DFT results

The (100) facet of orthorhombic Al1 C1 Co2 Y1 (space group Cmcm) (slab thickness = 5.7 Å) was studied in DFT-r2SCAN, where its calculated electronic band gap equals 0.0 eV. A neutral W vacancy in Nb2WCo9 (space group P4/mmm) (48-atom cell, from the pure elements) was studied in DFT-HSE06 (remark: doubtful: it includes the strain energy of another functional's geometry), where its E_f equals 2.8 eV. Within Stillinger-Weber (force field), monoclinic Cd2 Hg2 Se2 Te3 Zn1 (space group Cm) is found to have a bulk modulus B0 of 49 GPa. Within DFT-PBEsol, the (110) surface of Pd3Ni7 (space group C2/m) (10.4 Å film) is found to have an E_vac − EF of 4.9 eV. The (110) facet of orthorhombic O4 Sn1 Zn2 (space group Cmmm) (slab thickness = 4.8 Å) was studied in evGW0@r²SCAN, where its calculated minimum direct band gap equals 4.903 eV. tetragonal Cd2 Hg1 S2 Te1 (space group I-4m2) was studied in DFT (LDA) (remark: doubtful: it includes the strain energy of another functional's geometry), where its ΔHf equals -0.4 eV/atom. Within DFT-r2SCAN, hexagonal Al2 Pd1 Pt1 Zr2 (space group P-6m2) is found to have a cell parameter a of 4.542 Å and a c lattice constant of 5.772 Å. The (110) facet of tetragonal Ir1 Ta1 Ti2 (space group P4/mmm) (slab thickness = 4.4 Å) was studied in DFT-PBEsol, where its γ_surf equals 2.3 J/m2. Within SevenNet-0 (machine-learned potential), the (10-10) facet of hexagonal Ir1 Np1 Sn1 (space group P-62m) (slab thickness = 6.3 Å) is found to have a γ_surf of 1.0 J/m2. Within GAM, ScSi (space group Pnma) is found to have a N(E) within ~0.4 eV of EF of 0.477 states/eV per atom. Within DFT-r2SCAN, a (100) film of Rh5 V4 (~8 Å thick ({110} of the parent cubic lattice), outermost Rh replaced by Co) (remark: doubtful) is found to have a N(E) within ~0.2 eV of EF of 1.010 states/eV per atom, a spin polarization P close to the Fermi level of -5.87 % and a largest on-site spin moment of 1.482 μB. Within SevenNet-l3i5 (machine-learned potential), the neutral titanium vacancy (site 2 of 3) in monoclinic O1 Ti5 (space group C2/c) (36-atom supercell, Ti-rich conditions) is found to have an E_f of 1.5 eV. Within DFT-r2SCAN, a neutral tellurium antisite on the titanium site in triclinic Cu1 Te3 Ti1 Tl1 (space group P-1) (36-atom simulation cell) is found to have an average displacement of first-nearest-neighbor atoms away from the defect site of 0.161 Å and a displacement d_max of the most displaced host atom of 0.312 Å. Sn substituting for As in FrAu2As (space group P21/m) (1 in 8) was studied in DFT-HSE06, where its calculated highest occupied to lowest unoccupied eigenvalue gap equals 0.000 eV. Ga substituting for Sn (next to 6 S) in WSnS3Se (space group Pmm2) (25% Ga) was studied in TASK, where its N(E) within ~0.4 eV of EF equals 0.333 states/eV per atom. Within DFT-r2SCAN, the neutral cesium vacancy in orthorhombic Cs1 Te5 Ti1 U1 (space group Pmma) (32-atom simulation cell, with respect to the elemental phases) (remark: doubtful: it includes the strain energy of another functional's geometry) is found to have an E_f of 3.1 eV.